| Formula | Space group | Case | Functional | Remark | Result |
|---|---|---|---|---|---|
| hexagonal intermetallic Sc6FeAl2 | P-62m, no. 189 | - | DFT (r2SCAN) | - | weighted surface energy γ̄ (Wulff shape) 1.34 J m⁻²; relative area of the most exposed facet family in the Wulff construction 34 %; flatness of the Wulff construction 1; elongation of the equilibrium crystal shape 1.069; equilibrium crystal shape (ECS) sphericity Ψ 0.96; energy of formation for a particle 5 nanometres in size 0.008 eV atom⁻¹ |
| rhombohedral scandium oxide Sc5O2 | R-3m, no. 166 | - | DFT (r2SCAN) | the magnetic order is undecided | total magnetic moment per atom 0.2 Bohr magnetons per atom |
| trigonal Zn5Te4Se | P3m1, no. 156 | - | DFT (r2SCAN) | - | formation enthalpy -0.6 eV atom⁻¹ |
| orthorhombic intermetallic TiPt2 (110) surface | Immm, no. 71 | - | BEEF-vdW, on RPBE's structures | - | adsorption energy ΔE_ads of CO calculated with the BEEF-vdW functional -1.27 eV |
| trigonal palladium aluminum nitride PdAl35N36 | P3m1, no. 156 | - | DFT (r2SCAN) | - | formation enthalpy -1.5 eV atom⁻¹ |
| SmNi4Si | Cmmm | - | DFT (r2SCAN) | - | G-modulus 73 GPa; modulus of elasticity in tension 191 GPa |
| NaGaSiO4 | Pna21 | - | DFT (r2SCAN) | - | mass per unit volume 3.30 g cm⁻³; decomposition energy ΔEd (compound minus competing phases) 23 meV per atom; E_coh per atom 5.35 eV atom⁻¹ |
| rhombohedral ScGa(BO3)2 | R-3, no. 148 | - | hybrid DFT (HSE06) | - | theoretical band gap 6.6 eV |
| CsTbS2 | P63/mmc | - | r2SCAN+rVV10 | 4f levels left out | theoretical band gap 2.5 eV |
| B2 IrAl | Pm-3m, no. 221 | - | r2SCAN+rVV10 | - | bulk modulus K 258 GPa |
| tetragonal intermetallic ThPt2Al2 (112) surface | P4/nmm, no. 129 | - | DFT (r2SCAN) | - | workfunction 3.9 eV |
| LaCu5In | Pnnm | (120) surface | DFT (r2SCAN) | - | surface energy σ 1.4 J m⁻² |
| BiCuOTe | P4/nmm | (201) surface | DFT (r2SCAN) | - | surface energy σ 0.4 J m⁻² |
| orthorhombic intermetallic SrInBi | Pnma, no. 62 | - | HSE06 with spin-orbit coupling | - | HSE06 energy gap without minus with spin-orbit interaction 0.00 eV |
| Cd2InBi5 | C2/m | (21-1) surface | r2SCAN+rVV10 | perhaps lowered by a distortion | surface energy σ 0.4 J m⁻² |
| TlTaS3 | Pnma | - | a search for surface states (r2SCAN+rVV10) | may differ on a face or cut of like energy; a narrow gap among heavy atoms, without spin-orbit coupling | theoretical extent of unoccupied surface states into the band gap 0.00 eV; theoretical extension of filled surface states into the gap from the valence band edge 0.00 eV; theoretical portion of the bandgap spanned by surface states 0.00 eV |